Calculated properties

| Crystal | Space group | Case | Method | Remark | Result | experiment |
|---|---|---|---|---|---|---|
| tetragonal Cu2InGaTe4 | I-42m | Si(Ga), 1 in every 4 substituted | DFT (PBEsol) | - | substitutional energy 1.37 eV | - |
| (11-20) rhombohedral RbNbCl6 surface | R-3m | d_slab = 14.4 Å | HSE12s | - | electron affinity 5.15 eV | - |
| monoclinic Ga2Al6N4SbAs3 | Cm | - | r2SCAN meta-GGA | doubtful: it includes the strain energy of another functional's geometry | excess enthalpy over a mechanical mixture of Cmm2 GaAl3N2Sb2 and Cmm2 GaAl3N2As2 50.20 meV atom⁻¹ | - |
| (100) tetragonal HfIr2In surface | I4/mmm | d_slab = 8.6 Å | optB88-vdW | - | N(E) within ~0.2 eV of EF 0.524 states/eV per atom | - |
| RaCaScSbO6 | F-43m | - | DFT (PBEsol) | - | formation energy from the elements -2.69 eV atom⁻¹ | - |
| tetragonal Mn2Fe2Co3 | I4/mmm | - | r2SCAN meta-GGA | - | calculated band gap 0.00 eV | - |
| cubic Ta6AlGe | Pm-3 | C(i)^×, 32-atom simulation cell, with respect to the elemental phases | r2SCAN meta-GGA | - | ΔEf 0.94 eV | - |
| (110) tetragonal PtAg3Zn4 surface | P4/mmm | d_slab = 4.1 Å | DFT (PBEsol) | doubtful | WF 4.51 eV | - |
| monoclinic V2O5 | P21/c | - | r²SCAN+D3(BJ) | - | formation energy from the elements -2.41 eV atom⁻¹ | V2O5 (orthorhombic, Pmmn): formation enthalpy -1551 kJ/mol (298 K) |
| (10-10) trigonal Mg3RhPt2 surface | P-3m1 | d_slab = 11.4 Å | optPBE-vdW | doubtful: it includes the strain energy of another functional's geometry | surface energy γ 1.77 J m-2 | - |
| tetragonal Sn4SbAs2 | I-42m | In(Sb), 1 in every 5 substituted | DFT (PBEsol) | - | substitutional energy -0.11 eV | - |
| tetragonal Ti4CoBi2 | I4/mcm | - | DFT-LDA | doubtful: it includes the strain energy of another functional's geometry | formation energy from the elements -0.38 eV atom⁻¹ | - |
| monoclinic Cd2Mg3ZnO6 | Cm | - | DFT (PBEsol) | doubtful | hole effective mass (harmonic mean over directions) 0.865 m0 | - |
| ZrInSeS | R3m | - | DFT (PBEsol) | - | N(E) within ~0.2 eV of EF 0.445 states/eV per atom; Fermi-surface average of vF 4.590 10⁵ m/s; G_Hill 23.66 GPa; modulus of elasticity (Hill average) 60.01 GPa; elastic stiffness constant C11 100.9 GPa; elastic stiffness constant C12 32.18 GPa | - |
| cubic WPd12 | Im-3 | W(Pd)^×, 26-atom host supercell | r²SCAN+SOC | - | N(E) within ~0.4 eV of EF 0.847 states/eV per atom | - |
| (100) tetragonal Ga2AlNP2 surface | I-4m2 | d_slab = 7.3 Å | SOGGA | doubtful: it includes the strain energy of another functional's geometry | surface energy γ 0.86 J m-2 | - |
| (001) tetragonal MnSi2 surface | I4/mmm | d_slab = 7.3 Å | BLYP+SOC | doubtful: it includes the strain energy of another functional's geometry | surface energy γ 0.92 J m-2 | - |
| cubic Ni4AuS8 | F-43m | Fe(Au), 1 in every 4 substituted | HISS | - | N(E) within ~0.4 eV of EF 0.281 states/eV per atom | - |
| monoclinic AlNbO4 | - | Ru(Nb), 1 in every 6 substituted | EV93 | - | net spin magnetisation per cell 3.001 Bohr magnetons; largest on-site spin moment 1.834 Bohr magnetons | - |
| Rb2CrH5 | P4/mmm | Co substituting for Cr, 1 in 4 | HSE06 hybrid DFT | not the ground state | substitutional energy 0.17 eV | - |
| orthorhombic Pb3Sn2S5 | Immm | Vac(Pb)^× (site 2 of 2), 30-atom host supercell | r2SCAN meta-GGA | - | average outward breathing displacement of the defect's nearest neighbours 0.092 Å; maximum host-atom displacement 0.393 Å | - |
| ZrTi3C2 | P-3m1 | neutral Zr-on-Ti antisite, 36-atom cell | HSE06 hybrid DFT | - | N(E) within ~0.4 eV of EF 0.533 states/eV per atom | - |
| monoclinic Ca3Pd2Au7 | C2/m | Sr(Ca) (20-fold site), 1 in every 9 substituted | HSE06 hybrid DFT | - | N(E) within ~0.4 eV of EF 0.297 states/eV per atom | - |
| tetragonal Pt9Zn2In | P4/mmm | Vac(Pt)^× (site 1 of 4), 24-atom host supercell | HISS | - | N(E) within ~0.4 eV of EF 0.573 states/eV per atom | - |
| VOF2 | Pnn2 | Mn substituting for V, 1 in 8 | HSE06 hybrid DFT | - | calculated E_LUMO − E_HOMO 0.778 eV; net spin magnetisation per cell 10 Bohr magnetons; largest on-site spin moment 3.484 Bohr magnetons | - |
| trigonal KCdSbCl6 | P312 | H(i)^×, 27-atom host supercell | SOGGA11 | doubtful | calculated widest DOS gap near the Fermi level EF 1.944 eV | - |
| (110) tetragonal Y2CoAg surface | P4/mmm | d_slab = 7.1 Å | HSE06 hybrid DFT | - | net magnetic moment μ 0.28 Bohr magnetons per atom | - |
| Cd3Zn2S3Te2 | Cm | - | HISS | - | calculated widest DOS gap near the Fermi level EF 1.872 eV; calculated E_LUMO − E_HOMO 1.872 eV | - |
| rhombohedral MgSc4RuGa2 | R-3m | Ga(Ru)^×, 32-atom simulation cell, with respect to the elemental phases | DFT (PBEsol) | - | ΔEf -0.44 eV | - |
| monoclinic Ba2Mg2Ga | C2/c | Ga(Mg)^×, 40-atom host supercell | r2SCAN meta-GGA | - | average outward breathing displacement of the defect's nearest neighbours -0.080 Å; maximum host-atom displacement 0.210 Å | - |
| Nb2WTiO8 | Cmmm | - | SCAN+rVV10 | - | N(E) within ~0.4 eV of EF 0.353 states/eV per atom | - |
| rhombohedral BaCaBiBr | R-3m | - | PET-MAD-S 1.6 (machine-learned potential) | - | G_Hill 13.59 GPa; modulus of elasticity (Hill average) 34.90 GPa; elastic stiffness constant C11 44.01 GPa; elastic stiffness constant C12 22.29 GPa; elastic stiffness constant C13 18.50 GPa; elastic stiffness constant C33 37.60 GPa | - |